We ran GGA-PBE on the (010) surface of orthorhombic W<sub>3</sub>GeSi<sub>5</sub> (space group Fmm2, orthorhombic) (film thickness 20.7 Å) and found that its work function φ is 4.33 eV.